Simulation summary

We ran rev-vdW-DF2 on the reaction Ti(C6H6)2* → Ti(C6H6)* + C6H6* on Si-terminated C54-TiSi2(111) (remark: the saddle is mainly another motion than the bond's breaking) and found that its TS Ti···C distance (bond cleavage) is 2.35 Å, its magnitude of the imaginary frequency at the transition state in the rigid-slab approximation is 127 1/cm, its net Bader charge of the adsorbate at the transition state is 0.64 e and its ZPVE correction to the forward barrier height is -0.02 eV.